Calculated properties

## Rb2WCl6 [#225]
PET-OMat-S (machine-learned potential) results
longitudinal speed of sound in a polycrystal: 2.303 km/s
transverse speed of sound in a polycrystal: 1.203 km/s
elastic Debye temperature: 128.8 K

## TaW2Nb [#216]
PET-OMat-S (machine-learned potential) results
longitudinal speed of sound in a polycrystal: 4.550 km/s
transverse speed of sound in a polycrystal: 2.092 km/s
elastic Debye temperature: 272.6 K

## MgZr3 [#221]
EAM (force field) results
longitudinal speed of sound in a polycrystal: 5.229 km/s
transverse speed of sound in a polycrystal: 2.444 km/s
elastic Debye temperature: 290.1 K

## SnS [#225], using the SnSe cell parameters
r²SCAN results
longitudinal speed of sound in a polycrystal: 3.975 km/s
transverse speed of sound in a polycrystal: 2.410 km/s
elastic Debye temperature: 263.9 K
measured: unstrained SnS (Pnma): longitudinal speed of sound 3715 m/s (ultrasonic pulse echo), transverse speed of sound 1701 m/s, or 1.701 km/s (ultrasonic pulse echo); unstrained SnS (orthorhombic layer, Pnma): Debye temperature 300 K (calorimetric, three-dimensional Debye fit over narrow temperature range)

## Pt
PET-OMat-S (machine-learned potential) results
longitudinal speed of sound in a polycrystal: 3.879 km/s
transverse speed of sound in a polycrystal: 1.491 km/s
elastic Debye temperature: 201.3 K
measured: longitudinal speed of sound 3.96 km/s (polycrystal, 293 K), transverse speed of sound 1690 m/s, or 1.69 km/s (fcc), Debye temperature 225 K

## Cd2SnO4 [Fd-3m]
GGA-PBE results
longitudinal speed of sound in a polycrystal: 5.063 km/s
transverse speed of sound in a polycrystal: 2.303 km/s
elastic Debye temperature: 317.7 K

## B1 ZrN
PET-OMAD-S (machine-learned potential) results
longitudinal speed of sound in a polycrystal: 7.513 km/s
transverse speed of sound in a polycrystal: 4.251 km/s
elastic Debye temperature: 618.7 K
measured: Debye temperature 515 K (B1, calorimetric, computed per mole of metal atoms, not per mole of all atoms, low-temperature specific heat)

## cubic BaPbO3 [Pm-3m]
PET-OMat-S (machine-learned potential) results
longitudinal speed of sound in a polycrystal: 4.817 km/s
transverse speed of sound in a polycrystal: 2.803 km/s
elastic Debye temperature: 363.8 K
measured: BaPbO3 (phase not stated): Debye temperature 166 K (oxygen-deficient, n-type)

## NaSn3 [#221]
PET-MAD-S 1.6 (machine-learned potential) results
longitudinal speed of sound in a polycrystal: 3.206 km/s
transverse speed of sound in a polycrystal: 1.651 km/s
elastic Debye temperature: 185.6 K

## skutterudite YOs4P12
MACE-MPA-0 (machine-learned potential) results
longitudinal speed of sound in a polycrystal: 6.631 km/s
transverse speed of sound in a polycrystal: 3.711 km/s
elastic Debye temperature: 492.7 K

## rock-salt GeS
GGA-PBEsol results
longitudinal speed of sound in a polycrystal: 5.610 km/s
transverse speed of sound in a polycrystal: 3.425 km/s
elastic Debye temperature: 422.1 K

## GeSi9 [#8]
GFN1-xTB (tight binding) results
longitudinal speed of sound in a polycrystal: 7.671 km/s
transverse speed of sound in a polycrystal: 4.315 km/s
elastic Debye temperature: 508.4 K